DFT results

LiNbAs₂O₇ [P1], O vacancy, Wyckoff site 1a, x = 0.96, y = 0.01, z = 0.64 by HSE06 (remark: From another starting structure this defect rearranged the whole cell, so a lower form exists, its energies are upper limits, and its levels may be wrong) -> (0/2+) charge transition level above the VBM 1.97 eV, (0/2+) charge transition level below the CBM 2.32 eV, (2−/0) charge transition level above the VBM 2.95 eV, (2−/0) charge transition level below the CBM 1.34 eV
In2TeO6 [P321], interstitial Te, in the growth that favours it most by r²SCAN with HSE06 band edges (remark: further charges may be stable) -> defect formation energy at the valence band maximum (q = +4) -4.77 eV